Formula & Space group & Case & Theory & Result \\
\hline
AlPdLu (10-10) surface & P-62m & film thickness 12.4 Å & r²SCAN+rVV10 & workfunction 3.47 eV \\
CoAl3 & P-3m1 & neutral Co vacancy, 36-atom cell & r2SCAN & average nearest-neighbor outward relaxation at the defect site -0.076 angstrom; largest displacement magnitude among host-lattice atoms 0.091 angstrom \\